First-principles data

A neutral interstitial Li atom (Li_i) in Sn4Ge3 (space group #1) (calculated in a cell of 28 atoms) was studied in PBEsol, where its density of states within about 0.4 eV of the Fermi level equals 0.158 states/eV per atom. Within mBEEF, a neutral Ga-on-Mg antisite in Mg2Ir2Ga (space group P4/mbm) (40-atom cell) is found to have a density of states within about 0.4 eV of the Fermi level of 0.264 states/eV per atom. A neutral In-on-Zr antisite in ZrInSb2 (space group Amm2) (24-atom cell) was studied in BLYP, where its density of states within about 0.4 eV of the Fermi level equals 0.460 states/eV per atom. A neutral Sb vacancy in CrPt6Sb (space group P4/mmm) (32-atom cell) was studied in HISS, where its density of states within about 0.4 eV of the Fermi level equals 0.417 states/eV per atom, its spin polarisation near the Fermi level equals 9.71 % and its largest spin moment on one atom equals 3.433 μB. In4AlN2As3 (space group #1) was studied in r2SCAN, where its density of states within about 0.4 eV of the Fermi level equals 0.105 states/eV per atom. Cd substituting for Pd (next to 7 Au, 3 Cu and 2 Pd) in Pd2Au2Cu (space group C2/m) (8.33% Cd) was studied in PBEsol (remark: doubtful: the average over energy may be far from the value at the Fermi level itself, and can even change the other way), where its density of states within about 0.4 eV of the Fermi level equals 0.465 states/eV per atom. SrCa2YPt (space group #123) was studied in vdW-DF2, where its density of states within about 0.4 eV of the Fermi level equals 0.812 states/eV per atom. An In-on-Si substitution (In_Si) (4-fold site) in La2Au4GaSi3 (space group #21) (1/9 substitution) was studied in PBEsol, where its density of states within about 0.4 eV of the Fermi level equals 0.348 states/eV per atom.